Computed values

Crystal  Space group  Theory  Magnetic moment per atom [μB per atom]
hexagonal Cd3Cs2FrAs3  P-62m, hexagonal  HSEsol  0.00